Relaxed structures from a DFT study of a recoiling Sb atom in Sb2Te3; tetradymite structure, bonded to 6 Te, 140-atom cell at 0 K, at r2SCAN+rVV10's lattice, 19° from pointing at a bonded neighbour, on a line that passes 1.0 Å from the Te atom 2.8 Å ahead

They can include metastable forms, forms that only their symmetry keeps from distorting, and reference structures, such as a clean host or a free molecule. Many lattices were held, and may come from another functional. Learned potentials proposed many of the starting structures, and made any amorphous part.

A supercell after a recoil (56 Sb and 84 Te atoms), relaxed in r2SCAN:
140
Lattice="-10.7144 -8.6604 -10.3616 -6.4286 13.6091 -10.3616 8.5715 -12.3719 -10.3616" pbc="T T T"
Te -6.538 -6.25 -27.367
Te -4.365 -14.89 -24.382
Te -6.536 -11.171 -24.367
Te -4.379 -7.477 -24.355
Te -10.817 -3.761 -24.351
Te -6.529 -3.78 -24.364
Te -2.233 -3.778 -24.371
Te -8.674 -7.452 -24.345
Te -12.955 -0.064 -24.338
Sb -4.382 -12.428 -22.656
Sb -6.523 -8.72 -22.659
Sb -2.227 -8.719 -22.653
Sb -4.374 -5.009 -22.665
Sb -6.538 -1.305 -22.667
Sb -2.233 -1.305 -22.685
Sb -8.673 -5.01 -22.648
Sb -10.824 -1.304 -22.645
Te -2.24 -13.667 -20.69
Te -4.385 -9.954 -20.682
Te -0.102 -9.956 -20.683
Te -6.527 -6.233 -20.672
Te -2.242 -6.242 -20.671
Te -4.393 -2.537 -20.672
Te -0.1 -2.544 -20.686
Te -6.524 1.181 -20.722
Te -2.255 1.163 -20.68
Te 2.035 1.171 -20.682
Te -8.693 -2.526 -20.631
Te -10.826 1.168 -20.649
Sb -2.25 -18.623 -18.719
Sb -4.404 -14.913 -18.733
Sb -0.106 -14.906 -18.698
Sb -6.539 -11.205 -18.722
Sb -2.261 -11.201 -18.704
Sb -8.676 -7.479 -18.705
Sb -4.39 -7.473 -18.689
Sb -0.111 -7.479 -18.683
Sb -6.549 -3.771 -18.724
Sb -2.261 -3.773 -18.712
Sb 2.037 -3.768 -18.701
Sb -4.401 -0.054 -18.723
Sb -0.122 -0.065 -18.7
Sb -6.538 3.635 -18.723
Sb -2.246 3.643 -18.711
Sb -15.13 3.659 -18.7
Sb -10.856 3.652 -18.715
Sb -12.93 -0.102 -18.553
Te -8.808 -0.127 -18.57
Sb -10.836 -3.725 -18.536
Te -2.245 -16.153 -17.016
Te 2.041 -16.147 -17
Te -4.395 -12.44 -17.017
Te -0.107 -12.442 -16.999
Te -6.532 -8.724 -17.009
Te -2.248 -8.729 -16.994
Te 2.04 -8.726 -16.988
Te -8.66 -5.022 -16.965
Te -4.384 -5.003 -16.998
Te -0.095 -5.009 -17.001
Te 4.178 -5.019 -16.961
Te -6.536 -1.302 -16.964
Te -2.264 -1.293 -17.005
Te 2.029 -1.296 -16.993
Te -12.963 2.428 -16.972
Te -8.688 2.412 -16.975
Te -4.384 2.414 -17.016
Te -0.105 2.413 -17.009
Te -10.812 6.118 -17.003
Te -6.526 6.102 -17.011
Sb -10.85 -1.319 -16.813
Te -2.256 -13.672 -14
Te 2.025 -13.677 -14.001
Te -8.667 -9.966 -13.993
Te -4.402 -9.958 -13.997
Te -0.12 -9.962 -13.993
Te 4.179 -9.962 -14.001
Te -10.814 -6.25 -14.007
Te 2.035 -6.253 -14
Te -6.527 -6.239 -14.001
Te -2.248 -6.241 -14
Te -8.656 -2.527 -13.991
Te -4.391 -2.518 -14.012
Te -0.105 -2.529 -13.997
Te -10.81 1.187 -13.991
Te -6.511 1.19 -13.989
Te -2.24 1.192 -13.987
Te -8.655 4.881 -14.01
Te -4.374 4.904 -13.991
Te -6.512 8.594 -13.984
Sb -6.537 -11.202 -12.289
Sb -2.252 -11.208 -12.29
Sb 1.986 -11.231 -12.261
Sb 6.31 -11.213 -12.331
Sb -8.678 -7.483 -12.301
Sb -4.384 -7.49 -12.303
Sb -0.109 -7.485 -12.298
Sb 4.174 -7.517 -12.32
Sb -10.8 -3.77 -12.307
Sb -6.505 -3.773 -12.298
Sb -2.212 -3.766 -12.303
Sb 2.027 -3.761 -12.312
Sb -8.656 -0.052 -12.279
Sb -4.369 -0.057 -12.3
Sb -6.502 3.655 -12.301
Sb -2.237 3.667 -12.273
Sb -8.649 7.365 -12.302
Sb -6.495 11.042 -12.258
Sb -0.103 -0.005 -12.244
Sb -4.36 7.36 -12.237
Te -6.533 -8.722 -10.309
Te -2.249 -8.722 -10.32
Te 2.045 -8.722 -10.333
Te 6.329 -8.72 -10.327
Te -8.668 -5.017 -10.32
Te -4.386 -5.013 -10.309
Te -0.108 -5.007 -10.328
Te 4.179 -5.009 -10.324
Te -6.52 -1.293 -10.319
Te -2.237 -1.296 -10.309
Te 2.044 -1.299 -10.318
Te -4.381 2.419 -10.301
Te -0.095 2.407 -10.34
Te -6.523 6.123 -10.299
Te -2.241 6.125 -10.296
Te -4.401 9.847 -10.338
Sb -2.255 -6.257 -8.347
Sb 2.033 -6.251 -8.342
Sb -6.537 -6.243 -8.349
Sb -4.391 -2.535 -8.33
Sb -0.106 -2.54 -8.327
Sb -6.545 1.179 -8.347
Sb -2.238 1.172 -8.338
Sb -4.394 4.879 -8.328
Te 4.187 -7.488 -6.653
Te -2.246 -3.78 -6.635
Te 2.045 -3.782 -6.637
Te -4.385 -0.052 -6.645
Te -0.092 -0.076 -6.633
Te -2.253 3.641 -6.582
Te -2.259 -1.296 -3.645

A supercell after a recoil (56 Sb and 84 Te atoms), relaxed in r2SCAN:
140
Lattice="-10.7144 -8.6604 -10.3616 -6.4286 13.6091 -10.3616 8.5715 -12.3719 -10.3616" pbc="T T T"
Te -6.438 -6.169 -27.432
Te -7.57 -8.493 -25.158
Te -9.541 -6.802 -24.463
Te -4.36 -14.888 -24.312
Te -2.241 -3.731 -24.339
Te -12.941 0.009 -24.298
Te -6.325 -11.297 -24.172
Te -4.256 -7.474 -24.238
Te -6.57 -3.704 -24.243
Te -10.833 -3.609 -24.221
Sb -2.222 -1.257 -22.68
Sb -2.114 -8.705 -22.623
Sb -4.376 -4.941 -22.565
Sb -6.538 -1.178 -22.606
Sb -4.247 -12.535 -22.544
Sb -10.827 -1.119 -22.506
Sb -6.257 -8.796 -22.381
Sb -8.676 -4.624 -22.349
Te -6.521 -6.228 -20.679
Te -2.224 -6.209 -20.658
Te -4.402 -2.483 -20.66
Te -0.107 -2.514 -20.695
Te -6.569 1.241 -20.67
Te -2.266 1.211 -20.678
Te 2.028 1.218 -20.725
Te -10.796 1.292 -20.658
Te -2.157 -13.706 -20.551
Te -4.259 -9.979 -20.603
Te -0.055 -9.963 -20.619
Te -8.673 -2.314 -20.567
Sb -2.244 -18.578 -18.786
Sb 2.038 -3.875 -18.8
Sb -0.207 0.016 -18.824
Sb -2.334 3.698 -18.793
Sb -4.406 -14.905 -18.661
Sb -6.532 -11.152 -18.665
Sb -0.112 -7.481 -18.654
Sb -2.244 -3.7 -18.74
Sb -14.956 3.645 -18.665
Sb -0.085 -14.931 -18.636
Sb -2.167 -11.238 -18.561
Sb -8.692 -7.395 -18.637
Sb -4.382 -7.411 -18.621
Sb -6.524 -3.627 -18.564
Sb -4.51 -0.051 -18.585
Sb -6.671 3.643 -18.581
Sb -10.843 -3.59 -18.52
Sb -12.892 0.029 -18.404
Sb -10.804 3.651 -18.383
Te 2.036 -1.353 -17.116
Te -0.215 2.486 -17.129
Te -2.274 -16.169 -16.98
Te -4.392 -12.412 -16.95
Te 2.04 -8.69 -16.961
Te -6.534 -8.644 -16.958
Te -4.374 -4.956 -16.976
Te -0.087 -4.977 -17.027
Te 4.147 -4.97 -16.976
Te -6.587 -1.24 -17.003
Te -2.239 -1.232 -17.024
Te -8.686 2.409 -16.957
Te -4.454 2.447 -16.983
Te 2.076 -16.156 -16.924
Te -0.078 -12.444 -16.898
Te -2.24 -8.688 -16.941
Te -8.692 -4.886 -16.91
Te -10.798 -1.207 -16.935
Te -10.818 6.21 -16.919
Te -6.524 6.157 -16.947
Sb -12.963 2.468 -16.787
Te 2.017 -13.608 -13.973
Te -8.665 -9.896 -13.986
Te -4.374 -9.894 -13.953
Te -0.115 -9.889 -13.954
Te 4.144 -9.888 -13.97
Te -10.822 -6.208 -14.008
Te -6.526 -6.194 -14.002
Te -2.247 -6.175 -14.01
Te -8.655 -2.489 -13.985
Te -4.375 -2.49 -13.981
Te -6.536 1.17 -13.989
Te -8.629 4.919 -14.005
Te -4.38 4.938 -13.974
Te -6.514 8.647 -14.001
Te -2.271 -13.582 -13.936
Te 2.052 -6.18 -13.947
Te -0.049 -2.448 -13.94
Te -10.747 1.173 -13.947
Te -2.382 1.177 -13.897
Sb 6.315 -11.186 -12.315
Sb -8.646 -7.509 -12.268
Sb 4.131 -7.498 -12.286
Sb -4.363 -7.429 -12.285
Sb -10.81 -3.795 -12.341
Sb -6.484 -3.765 -12.323
Sb -2.204 -3.722 -12.305
Sb -6.489 3.644 -12.318
Sb -8.658 7.393 -12.315
Sb -4.359 7.438 -12.277
Sb -6.451 11.118 -12.294
Sb -6.427 -11.176 -12.164
Sb 1.909 -11.166 -12.223
Sb -2.275 -11.142 -12.188
Sb -0.163 -7.456 -12.242
Sb 2.054 -3.753 -12.233
Sb -8.641 -0.065 -12.243
Sb -4.428 -0.052 -12.247
Sb -0.279 0.049 -12.163
Sb -2.249 3.82 -12.169
Te -6.508 -8.652 -10.314
Te 6.314 -8.693 -10.289
Te -2.25 -8.637 -10.317
Te 1.975 -8.636 -10.338
Te -8.645 -4.966 -10.267
Te 4.202 -4.961 -10.252
Te -4.328 -4.923 -10.308
Te -0.099 -4.944 -10.279
Te -2.265 -1.27 -10.264
Te 2.055 -1.202 -10.27
Te -4.412 2.443 -10.265
Te -6.532 6.114 -10.308
Te -2.262 6.187 -10.301
Te -4.387 9.87 -10.336
Te -6.542 -1.313 -10.2
Te -0.146 2.494 -10.236
Sb -6.491 -6.175 -8.381
Sb -2.251 -6.222 -8.284
Sb 2.027 -6.217 -8.305
Sb -0.081 -2.495 -8.297
Sb -6.506 1.178 -8.298
Sb -2.238 1.239 -8.281
Sb -4.388 4.912 -8.289
Sb -4.398 -2.518 -8.245
Te 4.156 -7.493 -6.631
Te -2.201 -3.739 -6.585
Te 2.066 -3.719 -6.602
Te -4.386 -0.033 -6.57
Te -0.102 0.008 -6.592
Te -2.266 3.695 -6.57
Te -2.265 -1.251 -3.659

A supercell after a recoil (56 Sb and 84 Te atoms), relaxed in r2SCAN:
140
Lattice="-10.7144 -8.6604 -10.3616 -6.4286 13.6091 -10.3616 8.5715 -12.3719 -10.3616" pbc="T T T"
Te -6.566 -6.268 -27.255
Te -7.391 -9.858 -24.714
Te -6.188 -12.356 -24.552
Te -2.273 -3.696 -24.357
Te -4.387 -7.321 -24.257
Te -10.829 -3.675 -24.281
Te -6.57 -3.662 -24.273
Te -12.984 0.014 -24.31
Te -4.248 -15.015 -24.225
Te -8.803 -7.167 -24.204
Sb -2.299 -1.22 -22.667
Sb -2.222 -8.648 -22.609
Sb -4.368 -4.865 -22.602
Sb -10.854 -1.196 -22.624
Sb -6.569 -1.185 -22.605
Sb -4.199 -12.463 -22.498
Sb -6.538 -8.377 -22.494
Sb -8.715 -4.67 -22.434
Te -4.412 -9.917 -20.69
Te -0.112 -9.934 -20.668
Te -2.257 -6.194 -20.674
Te -0.186 -2.516 -20.742
Te 1.981 1.201 -20.693
Te -2.367 1.261 -20.684
Te -8.705 -2.36 -20.594
Te -4.43 -2.415 -20.612
Te -10.831 1.212 -20.604
Te -6.612 1.235 -20.584
Te -2.14 -13.714 -20.544
Te -6.546 -5.998 -20.498
Sb 1.939 -3.82 -18.873
Sb -0.216 -0.012 -18.837
Sb -2.261 -11.151 -18.662
Sb -6.535 -11.124 -18.708
Sb -0.145 -7.458 -18.667
Sb -8.693 -7.434 -18.675
Sb -10.831 -3.695 -18.651
Sb -2.317 -3.707 -18.686
Sb -6.422 3.785 -18.75
Sb -2.241 -18.622 -18.619
Sb -4.339 -14.861 -18.604
Sb -0.06 -14.903 -18.62
Sb -4.424 -7.38 -18.646
Sb -6.611 -3.648 -18.62
Sb -4.459 0.033 -18.65
Sb -13.039 0.104 -18.593
Sb -11.111 3.672 -18.619
Sb -2.207 3.706 -18.616
Sb -15.143 3.621 -18.533
Te -8.773 0.214 -18.175
Te 1.825 -1.335 -17.213
Te -4.372 -12.383 -16.952
Te -0.114 -12.392 -16.959
Te -6.539 -8.661 -16.972
Te -2.272 -8.685 -16.975
Te 2.024 -8.684 -17.017
Te -0.134 -4.985 -17.027
Te -2.287 -1.255 -17.001
Te -0.119 2.388 -16.984
Te -4.389 2.517 -16.956
Te -2.233 -16.158 -16.919
Te 2.076 -16.108 -16.887
Te -8.729 -4.926 -16.941
Te -4.418 -4.947 -16.944
Te -10.819 6.12 -16.91
Te -6.502 6.163 -16.946
Te -10.868 -1.204 -16.844
Te -6.599 -1.121 -16.832
Sb -13.091 2.444 -16.826
Te -2.28 -13.591 -13.959
Te 1.972 -13.585 -13.983
Te -0.195 -9.917 -13.959
Te 4.101 -9.932 -13.958
Te -6.542 -6.232 -13.952
Te -2.272 -6.245 -13.961
Te -4.428 -2.555 -13.996
Te -6.554 1.188 -13.991
Te -2.256 1.171 -13.98
Te -8.681 4.87 -14.021
Te -4.405 4.916 -13.993
Te -6.546 8.636 -14.003
Te -8.658 -9.935 -13.949
Te -4.408 -9.916 -13.923
Te 1.962 -6.333 -13.881
Te -10.824 -6.231 -13.929
Te -0.131 -2.567 -13.904
Te -8.659 -2.536 -13.918
Te -10.764 1.215 -13.926
Sb 1.926 -11.163 -12.257
Sb -8.707 -7.476 -12.336
Sb 4.226 -7.525 -12.3
Sb -2.25 -3.745 -12.309
Sb -4.35 -0.051 -12.299
Sb -0.123 0.044 -12.272
Sb -6.541 3.634 -12.33
Sb -8.69 7.382 -12.345
Sb -4.423 7.385 -12.252
Sb -6.566 11.109 -12.292
Sb -6.492 -11.198 -12.184
Sb 6.304 -11.199 -12.186
Sb -2.295 -11.143 -12.191
Sb -4.369 -7.462 -12.207
Sb -0.222 -7.51 -12.209
Sb 2.029 -3.907 -12.218
Sb -10.703 -3.815 -12.156
Sb -6.498 -3.767 -12.227
Sb -8.626 -0.022 -12.236
Sb -2.272 3.755 -12.223
Te -4.408 2.36 -10.365
Te -6.586 6.102 -10.374
Te -2.282 -8.68 -10.263
Te -0.069 -4.954 -10.316
Te -6.519 -1.304 -10.256
Te -2.27 -1.285 -10.277
Te 2.052 -1.233 -10.254
Te -0.128 2.483 -10.256
Te -2.273 6.132 -10.345
Te -4.42 9.865 -10.307
Te -6.496 -8.702 -10.152
Te 1.976 -8.682 -10.187
Te 6.332 -8.701 -10.242
Te -8.609 -5.04 -10.196
Te -4.399 -4.998 -10.199
Te 4.205 -4.998 -10.232
Sb -4.425 4.868 -8.471
Sb -4.37 -2.499 -8.288
Sb -0.085 -2.447 -8.316
Sb -6.554 1.192 -8.305
Sb -2.272 1.221 -8.321
Sb -6.524 -6.168 -8.215
Sb -2.277 -6.237 -8.215
Sb 2.086 -6.129 -8.239
Te -4.492 7.276 -6.821
Te 4.208 -7.431 -6.56
Te -2.214 -3.733 -6.594
Te 2.057 -3.682 -6.59
Te -4.402 -0.01 -6.587
Te -0.122 0.001 -6.605
Te -2.295 3.715 -6.649
Te -2.29 -1.228 -3.628
